DFT results

RaSrSe$_2$ (radium strontium selenide) (space group R-3m, #166) was studied in r²SCAN, where its volume equals 35.3 Å³ per atom. intermetallic ZrVRu$_2$ (space group P4/mmm, #123) was studied in PBEsol (remark: doubtful), where its Drude plasma energy (mean over directions) equals 4.391 eV, its Drude plasma energy (in the basal plane) equals 4.370 eV and its Drude plasma energy (along c) equals 4.433 eV. Within MACE-MPA-0 (machine-learned potential), Hf$_3$ZrV$_2$N$_6$ (hafnium zirconium vanadium nitride) (space group P-6m2, #187) is found to have a bulk modulus of 234 GPa. Within PET-MAD-S 1.6 (machine-learned potential), Rb2CdZnF6 (space group Fm-3m) is found to have a lowest optical phonon at the zone centre (negative if imaginary) of 71.62 cm⁻¹, a mean lattice thermal conductivity at 300 K of 1.998 W/(m K) and a mean lattice thermal conductivity at 300 K with a single isotope of each element of 2.004 W/(m K). intermetallic MnFeNiGa (space group F-43m, #216) (2.5 GPa) was studied in PBEsol+DMFT, where its theoretical band gap equals 0.00 eV. WMo$_3$S$_6$Te$_2$ (space group P3m1, #156) (+2.4% equibiaxial strain in (0001)) was studied in M05, where its theoretical smallest direct gap equals 2.061 eV. CsHI$_2$ (space group I4/mcm, #140) was studied in LDA, where its mean electronic relative permittivity equals 3.279, its long-wavelength refractive index (mean over directions) equals 1.811 and its birefringence (extraordinary less ordinary index) equals -0.232. Within SOGGA, Cu3Sc3SeS5 (space group P31m) (on the lattice of Cu3Al3SeS5) is found to have a theoretical band gap of 0.22 eV.